First-principles data

compound & space group & case & method & remark & result \\
\hline
zinc-blende ZnSe & F-43m & Li on Zn's site next to a vacancy of Se, charge +1, atom: Zn with 3 Se at 2.37 to 2.38 Å, 3.1 Å from the defect & HSE06 ΔSCF on r2SCAN geometries & such values missed their lab check, which had only other elements & Zn 2p binding energy shift with respect to the pristine bulk 0.98 eV \\
a-Al$_2$O$_3$/a-InGaZnO$_4$ stack & - & Zn atom (bonded to 3 O at 1.85 to 1.99 Å; 3.9 Å from the defect's centre; 0.4 Å into the amorphous InGaZnO4 from the interface) at N on O's site with added H (charge +6; 3.7 Å into the amorphous InGaZnO4 from the interface) in a stack & HSE06 ΔSCF & atoms' shifts narrowly missed their lab check; one small model of the interface; includes a wider rearrangement of the stack; an unsure alignment; atoms move off their sites & Zn 2p BE shift vs. the same atom without the defect 2.38 eV \\
amorphous In-Zn oxide (In:Zn = 1:3) & - & Zn atom (with a share of the trapped electrons; neighbours O at 1.96, 2.06 and 2.08 Å; nearest metal Zn at 2.62 Å; 1.84 Å from the defect) at an O vacancy holding one H (charge -1; as H on metal; the missing O was bonded to 1 In and 3 Zn; nearest metals In at 1.5 Å, Zn at 1.8 Å, Zn at 1.9 Å, Zn at 2.2 Å and In at 3.3 Å) & r2SCAN ΔSCF & not checked against measurements; a learned potential made the glass; it may ionize in a larger cell; metals trap two of the electrons, and in HSE06 such forms are almost never as stable as charge +1; without the cell's charged background, about 0.2 eV higher per unit of positive charge & ΔBE(Zn 2p) relative to the Zn mean in the defect-free film 0.15 eV \\
amorphous phase of In-Ga-Zn-O with 1:3:6 cation stoichiometry & - & Zn atom (neighbours O at 1.95, 1.98 and 2.12 Å; H at 1.57 Å; nearest metal Zn at 2.58 Å; 1.57 Å from the defect) at interstitial H (charge -1; as H on metal; nearest metals Zn at 1.6 Å, Zn at 1.8 Å, Zn at 2.6 Å, Ga at 2.9 Å and Ga at 3.4 Å) & LAK ΔSCF on r2SCAN geometries & not checked against measurements; a learned potential made the glass; usually not the lowest form at this charge; includes a lasting rearrangement of the glass; without the cell's charged background, about 0.2 eV higher per unit of positive charge & ΔBE(Zn 2p) relative to the Zn mean in the defect-free film 0.30 eV \\
amorphous In-Ga-Zn oxide (In:Ga:Zn = 4:1:1) & - & Zn atom (neighbours O at 1.92, 1.97, 2.02 and 2.03 Å; nearest metal In at 2.91 Å; 1.92 Å from the defect) at an O vacancy (charge +2; the missing O was bonded to 2 In and 1 Zn; nearest metals Zn at 1.9 Å, In at 1.9 Å, In at 2.3 Å, In at 3.1 Å and In at 3.2 Å) & LAK ΔSCF on r2SCAN geometries & not checked against measurements; a learned potential made the glass; without the cell's charged background, about 0.2 eV higher per unit of positive charge & ΔBE(Zn 2p) relative to the Zn mean in the defect-free film 0.10 eV \\
monoclinic Ga$_2$O$_3$ & - & substitutional Zn impurity at the Ga site next to a vacant O site, charge +1, on the O site with 3 Ga at 1.84 to 1.94 Å and the Ga site with 4 O at 1.84 to 1.87 Å, atom: Zn with 3 O at 1.84 to 1.86 Å, part of the defect & HSE06 ΔSCF on r2SCAN geometries & such values missed their lab check, which had only other elements & Zn 2p BE shift referenced to the zinc-on-gallium defect with charge -1 1.73 eV \\
amorphous In-Ga-Zn oxide (In:Ga:Zn = 1:4:1) & - & metal with a share of the trapped electrons at interstitial H (charge -1; with two electrons trapped on metals) & LAK ΔSCF on r2SCAN geometries & not checked against measurements; a learned potential made the glass; without the cell's charged background, about 0.2 eV higher per unit of positive charge; some sites may ionize in a larger cell; some sites include a lasting rearrangement of the glass; most sites are probably less stable than at charge +1 & mean Zn 2p core-level binding-energy shift over 6 Zn sites (relative to the Zn mean in the defect-free film) -0.31 eV; Zn 2p CLS (min. of 6 Zn sites, site BE minus average Zn BE in the defect-free film) -0.54 eV; shift in Zn 2p core-electron binding energy (ΔCEBE) from the Zn average of the film without defects, maximum of 6 zinc sites 0.04 eV \\
amorphous phase of In-Ga-Zn-O with 3:2:1 cation stoichiometry & - & Zn atom (neighbours O at 2.08, 2.08, 2.09, 2.09, 2.13 and 2.47 Å; nearest metal In at 2.99 Å), defect-free, quenched sample 5 & r2SCAN ΔSCF & not checked against measurements; a learned potential made the glass & ΔBE(Zn 2p) relative to the Zn mean in the defect-free film -0.04 eV \\
gallium zinc oxide (amorphous, 1 Ga per 1 Zn) & - & Zn atom (neighbours O at 1.92, 1.94 and 2.08 Å; H at 1.59 Å; nearest metal Zn at 2.83 Å; 1.59 Å from the defect) at interstitial H (charge -1; as H on metal; nearest metals Zn at 1.6 Å, Zn at 1.8 Å, Ga at 3.1 Å, Ga at 3.1 Å and Zn at 3.3 Å) & LAK ΔSCF on r2SCAN geometries & not checked against measurements; a learned potential made the glass; usually not the lowest form at this charge; without the cell's charged background, about 0.2 eV higher per unit of positive charge & ΔBE(Zn 2p) relative to the Zn mean in the defect-free film -0.18 eV \\
amorphous Ga-Zn oxide (Ga:Zn = 1:5) & - & Zn atom (with a share of the trapped electrons; neighbours O at 2.00, 2.05 and 2.12 Å; nearest metal Zn at 2.61 Å; 1.41 Å from the defect) at an O vacancy (charge 0; the missing O was bonded to 1 Ga and 3 Zn; nearest metals Zn at 1.4 Å, Zn at 1.8 Å, Zn at 1.9 Å, Ga at 3.0 Å and Zn at 3.4 Å) & r2SCAN ΔSCF & not checked against measurements; a learned potential made the glass; includes a lasting rearrangement of the glass & ΔBE(Zn 2p) relative to the Zn mean in the defect-free film -0.19 eV \\
indium zinc oxide (amorphous, 1 In per 5 Zn) & - & Zn atom (with a share of the trapped electrons; neighbours O at 2.00, 2.08 and 2.18 Å; nearest metal Zn at 2.53 Å; 1.83 Å from the defect) at an O vacancy holding one H (charge -1; as H on metal; the missing O was bonded to 4 Zn; nearest metals Zn at 1.7 Å, Zn at 1.8 Å, Zn at 1.9 Å, Zn at 2.1 Å and Zn at 3.2 Å) & r2SCAN ΔSCF & not checked against measurements; a learned potential made the glass; it may ionize in a larger cell; metals trap two of the electrons, and in HSE06 such forms are almost never as stable as charge +1; without the cell's charged background, about 0.2 eV higher per unit of positive charge & ΔBE(Zn 2p) relative to the Zn mean in the defect-free film -0.32 eV \\
indium zinc oxide (amorphous, 1 In per 1 Zn) & - & Zn atom (neighbours O at 1.90, 1.94, 2.03 and 2.18 Å; nearest metal In at 2.77 Å; 2.93 Å from the defect) at interstitial H (charge +1; as a hydroxyl; nearest metals Zn at 2.5 Å, Zn at 2.5 Å, Zn at 2.5 Å, In at 2.7 Å and In at 2.8 Å) & LAK ΔSCF on r2SCAN geometries & not checked against measurements; a learned potential made the glass; includes a lasting rearrangement of the glass; without the cell's charged background, about 0.2 eV higher per unit of positive charge & ΔBE(Zn 2p) relative to the Zn mean in the defect-free film 0.86 eV \\
indium zinc oxide (amorphous, 2 In per 1 Zn) & - & metal atom (of those within 4 Å) whose 1s level changes most at an O vacancy (charge +2) & LAK ΔSCF on r2SCAN geometries & not checked against measurements; a learned potential made the glass; without the cell's charged background, about 0.2 eV higher per unit of positive charge; some sites include a lasting rearrangement of the glass & mean Zn 2p core-level binding-energy shift over 11 Zn sites (relative to the Zn mean in the defect-free film) 0.31 eV; Zn 2p CLS (min. of 11 Zn sites, site BE minus average Zn BE in the defect-free film) -0.23 eV; shift in Zn 2p core-electron binding energy (ΔCEBE) from the Zn average of the film without defects, maximum of 11 zinc sites 0.73 eV; Zn 2p BE shift vs. the defect-free film's Zn mean (average of the 5 sites with 3 O as bonded neighbors) 0.59 eV; Zn 2p BE shift vs. the defect-free film's Zn mean (average of the 5 sites with 4 O as bonded neighbors) 0.12 eV \\
amorphous In-Zn oxide (In:Zn = 5:1) & - & nearest metal to an H on metal at interstitial H (charge -1) & LAK ΔSCF on r2SCAN geometries & not checked against measurements; a learned potential made the glass; without the cell's charged background, about 0.2 eV higher per unit of positive charge; some sites include a lasting rearrangement of the glass; most sites probably have a lower form & mean Zn 2p core-level binding-energy shift over 5 Zn sites (relative to the Zn mean in the defect-free film) -0.11 eV; Zn 2p CLS (min. of 5 Zn sites, site BE minus average Zn BE in the defect-free film) -0.32 eV; shift in Zn 2p core-electron binding energy (ΔCEBE) from the Zn average of the film without defects, maximum of 5 zinc sites 0.10 eV \\
amorphous phase of In-Ga-Zn-O with 1:1:2 cation stoichiometry & - & Zn atom (neighbours O at 1.98, 1.99 and 2.00 Å; H at 1.60 Å; nearest metal Zn at 2.77 Å; 1.6 Å from the defect) at an O vacancy holding two H (charge 0; as two H on metals; the missing O was bonded to 1 Ga and 2 Zn; nearest metals Ga at 1.9 Å, Zn at 1.9 Å, Zn at 2.1 Å, Zn at 3.1 Å and Ga at 3.3 Å) & HSE06 ΔSCF on r2SCAN geometries & not checked against measurements; a learned potential made the glass & ΔBE(Zn 2p) relative to the Zn mean in the defect-free film 0.06 eV \\
indium zinc oxide (amorphous, 1 In per 2 Zn) & - & Zn atom (with a share of the trapped electrons; neighbours O at 1.98, 2.01 and 2.04 Å; nearest metal In at 2.56 Å; 1.89 Å from the defect) at an O vacancy holding one H (charge -1; as H on metal; the missing O was bonded to 2 In and 2 Zn; nearest metals Zn at 1.9 Å, In at 1.9 Å, Zn at 2.4 Å, In at 2.6 Å and Zn at 3.0 Å) & LAK ΔSCF on r2SCAN geometries & not checked against measurements; a learned potential made the glass; it may ionize in a larger cell; metals trap two of the electrons, and in HSE06 such forms are almost never as stable as charge +1; without the cell's charged background, about 0.2 eV higher per unit of positive charge & ΔBE(Zn 2p) relative to the Zn mean in the defect-free film -0.24 eV \\